First-principles data

Task: estimate the HSE06 on r²SCAN geometries result for an O atom (bonded to 1 In and 2 Ga; 3.55 Å from the defect) at interstitial H (charge -1; as H on metal; nearest metals Ga at 1.5 Å, Ga at 2.5 Å, Ga at 3.0 Å, Ga at 3.1 Å and Ga at 3.3 Å) in amorphous In-Ga-O with In:Ga = 1:2 (remark: such values missed their lab check; a learned potential made the glass; usually not the lowest form at this charge).
Answer: C_Q(¹⁷O) 5.91 MHz

Task: estimate the HSE06 on r²SCAN geometries result for an O atom (bonded to 4 Zn at 1.96 to 2.03 Å) in amorphous In-Zn oxide (In:Zn = 1:5) (defect-free, quenched sample 5) (remark: such values missed their lab check; a learned potential made the glass).
Answer: C_Q(¹⁷O) 2.53 MHz

Q: What does r2SCAN meta-GGA give for an O atom (bonded to 3 Ga; 2.61 Å from the defect) at interstitial H (charge -1; as a hydroxyl; nearest metals Ga at 2.4 Å, Zn at 2.7 Å, Ga at 2.7 Å, Ga at 3.0 Å and Zn at 3.1 Å) in amorphous Ga-Zn-O with Ga:Zn = 2:1 (remark: such values missed their lab check; a learned potential made the glass; metals trap two of the electrons)?
A: The C_Q(¹⁷O) is 5.52 MHz and the electric-field-gradient (EFG) asymmetry η is 0.21.

Task: estimate the r2SCAN meta-GGA result for an O atom (bonded to 1 In and 3 Zn; 2.93 Å from the defect) at an O vacancy (charge 0; the missing O was bonded to 1 In, 1 Ga and 1 Zn; nearest metals Zn at 2.1 Å, In at 2.3 Å, Ga at 2.5 Å, Ga at 2.6 Å and Zn at 3.2 Å) in amorphous multicomponent oxide with In, Ga and Zn cations in a mole ratio of 3:2:1 (remark: such values missed their lab check; a learned potential made the glass).
Answer: C_Q(¹⁷O) 2.68 MHz and electric-field-gradient (EFG) asymmetry η 0.48

Q: What does LAK on r²SCAN geometries give for an O atom (bonded to 4 In; 3.98 Å from the defect) at an O vacancy holding one H (charge +1; as H on metal; the missing O was bonded to 3 In and 1 Ga; nearest metals In at 2.2 Å, In at 2.2 Å, In at 2.2 Å, Ga at 2.3 Å and Ga at 4.0 Å) in amorphous In-Ga-O with In:Ga = 2:1 (remark: such values missed their lab check; a learned potential made the glass)?
A: The C_Q(¹⁷O) is 1.55 MHz.

Q: What does LAK on r²SCAN geometries give for an O atom (bonded to 1 Ga and 3 Zn; 3.39 Å from the defect) at an O vacancy holding one H (charge +1; as H on metal; the missing O was bonded to 4 Zn; nearest metals Zn at 2.0 Å, Zn at 2.0 Å, Zn at 2.9 Å, Zn at 2.9 Å and Zn at 3.3 Å) in amorphous In-Ga-Zn oxide (In:Ga:Zn = 1:3:6) (remark: such values missed their lab check; a learned potential made the glass)?
A: The C_Q(¹⁷O) is 2.98 MHz.

Q: What does r2SCAN meta-GGA give for an O atom (bonded to 1 Ga and 3 Zn at 1.87 to 2.12 Å) in amorphous Ga-Zn-O with Ga:Zn = 1:5 (defect-free, melt-quenched sample 5) (remark: such values missed their lab check; a learned potential made the glass)?
A: The C_Q(¹⁷O) is -3.02 MHz and the electric-field-gradient (EFG) asymmetry η is 0.66.

Task: estimate the HSE06 on r²SCAN geometries result for an O atom (bonded to 2 Ga at 1.80 to 1.82 Å) in amorphous Ga-Zn oxide (Ga:Zn = 5:1) (defect-free, quenched sample 8) (remark: such values missed their lab check; a learned potential made the glass).
Answer: C_Q(¹⁷O) 5.58 MHz

Task: estimate the HSE06 on r²SCAN geometries result for an O atom (bonded to 2 In and 1 Zn; 3.01 Å from the defect) at an O vacancy holding one H (charge +1; as H on metal; the missing O was bonded to 1 In, 2 Ga and 1 Zn; nearest metals Ga at 1.8 Å, Zn at 2.2 Å, In at 2.4 Å, Ga at 3.1 Å and Zn at 3.5 Å) in amorphous In-Ga-Zn oxide (In:Ga:Zn = 2:3:1) (remark: such values missed their lab check; a learned potential made the glass; includes a lasting rearrangement of the glass).
Answer: C_Q(¹⁷O) 5.50 MHz

Q: What does HSE06 on r²SCAN geometries give for an O atom (bonded to 2 Ga and 1 Zn; 3.12 Å from the defect) at an O vacancy with one H 2.2 Å away (charge -1; as H on metal; the missing O was bonded to 1 Ga and 2 Zn; the metals nearest to the vacant site are Zn at 1.6 Å, Ga at 1.7 Å, Zn at 1.7 Å, Zn at 2.7 Å and Zn at 3.3 Å) in amorphous InGaZnO4 (remark: such values missed their lab check; a learned potential made the glass; it may ionize in a larger cell; metals trap two of the electrons, and in HSE06 such forms are almost never as stable as charge +1)?
A: The C_Q(¹⁷O) is 4.64 MHz.

Task: estimate the LAK on r²SCAN geometries result for an O atom (bonded to 2 Ga and 1 Zn; 2.97 Å from the defect) at an O vacancy holding one H (charge -1; as H on metal; the missing O was bonded to 2 Ga and 1 Zn; nearest metals Zn at 1.7 Å, Ga at 1.9 Å, Zn at 2.5 Å, Zn at 3.0 Å and Ga at 3.1 Å) in amorphous Ga-Zn-O with Ga:Zn = 1:1 (remark: such values missed their lab check; a learned potential made the glass; metals trap two of the electrons; includes a lasting rearrangement of the glass).
Answer: C_Q(¹⁷O) 4.41 MHz

Q: What does HSE06 on r²SCAN geometries give for an O atom (bonded to 3 In and 1 Zn at 1.98 to 2.33 Å) in amorphous In-Zn-O with In:Zn = 2:1 (defect-free, melt-quenched sample 5) (remark: such values missed their lab check; a learned potential made the glass; the sign means little, as η is near 1)?
A: The C_Q(¹⁷O) is -3.21 MHz.